Simulation summary

[DD-PBE0 on HSE06 geometries] rutile GeO2 in P4_2/mnm, no. 136, Ge-site Cd, charge 0, spin 1, about D2h symmetry, nucleus: Ge with 6 O at 1.84 to 1.91 Å, 3.48 Å from the atom with the most spin, mean of 4 alike: CQ(⁷³Ge) = 25.3 MHz, Voronoi atomic spin population ρ = -0.001 electrons